Simulation summary

| Crystal | Space group | Method | Remark | Result |
|---|---|---|---|---|
| rhombohedral KNa2AsBr6 | #146 | r²SCAN+rVV10 | - | energy above hull 57 meV/atom; cohesive energy 2.77 eV/atom; density 3.45 g/cm³ |
| triclinic C13H12N4O2 | #2 | r²SCAN+rVV10 | - | mean Bader charge (C) 0.42 e; mean Bader charge (H) 0.18 e; mean Bader charge (O) -1.23 e; mean Bader charge (N) -1.31 e |
| orthorhombic Rb2KMnO4 | #44 | r²SCAN+U | - | electron mass (along b) 4.1 m_e; electron mass (along a) 6.6 m_e; electron mass (along c) 9.1 m_e |
| tetragonal LaY2Ni2B2N3 | #139 | r2SCAN meta-GGA | metallic, and in good metals electrons carry most of the heat | bulk over shear modulus 1.82; longitudinal sound speed 6.76 km/s; transverse sound speed 3.81 km/s; mean sound speed 4.24 km/s; Debye temperature 539 K; minimum lattice thermal conductivity 1.5 W/(m K) |
| monoclinic Li2ErYSe4 | #10 | r2SCAN meta-GGA | - | mean electron mass 0.48 electron masses |
| Heusler ScPt2Al | - | r2SCAN meta-GGA | - | electrons per atom (filled shells, Sc 3d) 1.8; band centre from the Fermi level (filled shells, Sc 3d) -3.40 eV; electrons per atom (filled shells, Pt 5d) 9.0; band centre from the Fermi level (filled shells, Pt 5d) -3.91 eV; electrons per atom (filled shells, Al 3p) 2.4; band centre from the Fermi level (filled shells, Al 3p) -4.13 eV |
| GaO | P41212 | HSE06 hybrid DFT | - | theoretical band gap 4.86 eV |
| NiAlSi | Pnma | r2SCAN meta-GGA | - | mean interband ε2 from 800 to 2500 nm 16 |
| CsCl-type ZrCu | - | r2SCAN meta-GGA | - | reflectance (450 nm) 41 %; reflectance (550 nm) 49 %; reflectance (633 nm) 51 %; reflectance (650 nm) 53 % |
| tetragonal AlTiTaO6 | #102 | r2SCAN meta-GGA | - | electron density of states mass 1.7 m_e; effective density of conduction states at 300 K 5.8e+19 per cm³; distance to the next conduction band 0.23 eV; hole mass 1.8 m_e; hole density of states mass 1.9 m_e; effective density of valence states at 300 K 6.5e+19 per cm³ |
| monoclinic CaAgBiTe3 | #11 | r²SCAN+rVV10 | - | field gradient Vzz (Bi) -11.6 ×10²¹ V/m²; field gradient's asymmetry (Bi) 0.56; quadrupole coupling size (Bi) 118 MHz; highest NQR line (Bi) 19.2 MHz |
| orthorhombic BaPd2Zn5 | #71 | r2SCAN meta-GGA | - | plasma frequency 4.87 eV; rms Fermi velocity 6.24 ×10⁵ m/s; resistivity times mean free path 14.0 ×10⁻¹⁶ Ω m²; lowest plasma frequency 4.23 eV; highest plasma frequency 5.54 eV; resistivity times mean free path along best axis 10.5 ×10⁻¹⁶ Ω m² |